First-principles data

Crystal  Symmetry  Case  Functional  Remark  Result
amorphous In-Ga-O with In:Ga = 1:5  -  O atom (bonded to 3 Ga at 1.85 to 1.94 Å), defect-free, melt-quenched sample 3  LAK on r2SCAN geometries  such values missed their lab check; a learned potential made the glass  nuclear quadrupole coupling constant C_Q of ¹⁷O 5.81 MHz
Li on Ti's site in amorphous Ti42Si8N50  -  mean over sites  PBEsol on r2SCAN geometries  not checked against measurements; a learned potential made the glass; sites were chosen for an easy hop of the host's atom  jump barrier into an adjacent titanium vacancy 0.21 eV
amorphous Ga-Zn oxide (Ga:Zn = 1:5)  -  H atom (neighbours Ga at 1.61 Å (which has 3 O), Zn at 1.76 Å (3 O); nearest O at 2.78 and 2.82 Å) at an O vacancy holding one H (charge +1; as H on metal; the missing O was bonded to 1 Ga and 3 Zn; nearest metals Ga at 1.8 Å, Zn at 2.1 Å, Zn at 2.6 Å, Zn at 2.8 Å and Ga at 3.2 Å)  HSE06 on r2SCAN geometries  such values missed their lab check, which had only other elements; a learned potential made the glass  electric quadrupole coupling constant C_Q of the ²H nucleus 0.077 MHz; ηQ 0.26
bare NiO(100)  -  reaction Ni* + 2 HCl(g) + 2 NH3(g) → Ni vacancy holding 2 H + NiCl2(NH3)2(g) at a top Ni atom (originally bonded to 5 O), 1.38 nm² cell  RPBE//r2SCAN+rVV10  not checked against measurements; another spin state is close in energy  overall reaction energy, normalized per atom removed -1.92 eV
non-crystalline Ga2O3  -  O atom (bonded to 3 Ga; 2.39 Å from the defect) at an O vacancy with one H 2.5 Å away (charge -1; as H on metal; the missing O was bonded to 3 Ga; the metals nearest to the vacant site are Ga at 1.1 Å, Ga at 1.6 Å, Ga at 2.5 Å, Ga at 3.1 Å and Ga at 3.4 Å)  DFT (r2SCAN)  such values missed their lab check; a learned potential made the glass; metals trap two of the electrons  nuclear quadrupole coupling constant C_Q of ¹⁷O 6.63 MHz; ηQ 0.22
a-InGaZnO (In:Ga:Zn = 2:1:1)  -  O atom (bonded to 3 In and 1 Ga; 3.55 Å from the defect) at interstitial H (charge +1; as a hydroxyl; nearest metals Ga at 2.3 Å, In at 2.6 Å, In at 2.8 Å, Ga at 3.1 Å and In at 3.2 Å)  LAK on r2SCAN geometries  such values missed their lab check; a learned potential made the glass; includes a lasting rearrangement of the glass  nuclear quadrupole coupling constant C_Q of ¹⁷O 2.46 MHz
monoclinic hafnium dioxide  P21/c  C_O–S_O pair, charge -1, spin 1/2, on the O site with 4 Hf at a mean 2.20 Å and the O site with 3 Hf at a mean 2.08 Å, about C1 symmetry, nucleus: Hf with 6 O at 2.08 to 2.31 Å and 1 C at 2.17 Å, 2.17 Å from the atom with the most spin  hybrid DFT (HSE06)  this charge is never the stable one; the isotropic part lacks core polarization  A_iso(¹⁷⁷Hf) 187 MHz; ¹⁷⁷Hf dipolar HFC A_dip (A∥ = A_iso + 2A_dip) 14.3 MHz
α-Al2O3  R-3c  La on Al's site, net spin 1 μB at charge +1 and 0 μB at charge 0  DD-r2SCAN  such values missed their lab check  vertical emission energy for radiative electron capture at charge state +1 6.46 eV; vertical photoionization energy for electron emission from charge state 0 9.72 eV; vertical emission energy for radiative capture of a hole by the defect in charge state 0 0.43 eV; E_abs for hole photoemission to the valence band from q = +1 (vertical) 3.69 eV